First-principles data

PBEsol predicts that SrMnSn3 (space group Pm-3m) (remark: not the ground state) has a density of states within about 0.4 eV of the Fermi level of 0.850 states/eV per atom, a shear modulus (Hill average) of 17.82 GPa, a Young's modulus (Hill average) of 47.87 GPa, a highest zone-centre vibration of the computed cell of 278.8 cm⁻¹, a largest spin moment on one atom of 2.330 μB and a Poisson's ratio (Hill average) of 0.343.